First-principles data

r²SCAN predicts that AgZrO₅As (C2/c, No. 15) has an electron effective mass mn* (density of states) of 0.49 m_e, a 300 K effective density of conduction-band states NC of 8.6e+18 per cm³, an energy difference between the first and second conduction bands of 0.89 eV, a hole effective mass mh* of 9.8 m_e, a hole DOS effective mass of 10 m_e and an effective density of states in the valence band at room temperature of 8e+20 per cm³. r²SCAN+rVV10 gives Cu₆Cs₄S₅ (P31m, No. 157) an electron effective mass mn* (density of states) of 1.4 m_e, a 300 K effective density of conduction-band states NC of 4.2e+19 per cm³, an energy difference between the first and second conduction bands of 0.12 eV, a hole effective mass mh* of 3.2 m_e, a hole DOS effective mass of 4.8 m_e and an effective density of states in the valence band at room temperature of 2.6e+20 per cm³. r²SCAN+rVV10 predicts that C₁₈H₁₈Cl₂N₂O₂ (P1̄, No. 2) has an electron effective mass mn* (density of states) of 4.5 m_e, a 300 K effective density of conduction-band states NC of 2.4e+20 per cm³, an energy difference between the first and second conduction bands of 0.10 eV, a hole effective mass mh* of 3.2 m_e, a hole DOS effective mass of 6.3 m_e and an effective density of states in the valence band at room temperature of 3.9e+20 per cm³. r²SCAN+rVV10 predicts that C₁₅H₂₂O₃ (P1, No. 1) has an electron effective mass mn* (density of states) of 3.6 m_e, a 300 K effective density of conduction-band states NC of 1.7e+20 per cm³, an energy difference between the first and second conduction bands of 0.43 eV, a hole effective mass mh* of 5.1 m_e, a hole DOS effective mass of 4.6 m_e and an effective density of states in the valence band at room temperature of 2.5e+20 per cm³. r²SCAN+rVV10 predicts that EuLiPSe₄ (Ama2, No. 40) has an electron effective mass mn* (density of states) of 1.1 m_e, a 300 K effective density of conduction-band states NC of 2.7e+19 per cm³, an energy of the next same-spin conduction band above the lowest conduction band of 0.71 eV, a hole DOS effective mass of 26 m_e, an effective density of states in the valence band at room temperature of 3.3e+21 per cm³ and an E(VB) − E(VB−1) in the spin channel of the valence-band maximum of 0.00 eV. r²SCAN+rVV10 gives SnGa₂BaSe₆ (C2/c, No. 15) an electron effective mass mn* (density of states) of 0.31 m_e, a 300 K effective density of conduction-band states NC of 4.4e+18 per cm³, an energy difference between the first and second conduction bands of 0.98 eV, a hole effective mass mh* of 1.1 m_e, a hole DOS effective mass of 1.4 m_e and an effective density of states in the valence band at room temperature of 4e+19 per cm³. r²SCAN predicts that V₂LaRb₃O₈ (P2₁/m, No. 11) has an electron effective mass mn* (density of states) of 12 m_e, a 300 K effective density of conduction-band states NC of 1.1e+21 per cm³, an energy difference between the first and second conduction bands of 0.00 eV, a hole effective mass mh* of 14 m_e, a hole DOS effective mass of 16 m_e and an effective density of states in the valence band at room temperature of 1.5e+21 per cm³. r²SCAN+rVV10 gives P₂Se (C2/m, No. 12) an electron effective mass mn* (density of states) of 2.4 m_e, a 300 K effective density of conduction-band states NC of 9.4e+19 per cm³, an energy difference between the first and second conduction bands of 0.58 eV, a hole effective mass mh* of 0.51 m_e, a hole DOS effective mass of 0.87 m_e and an effective density of states in the valence band at room temperature of 2e+19 per cm³.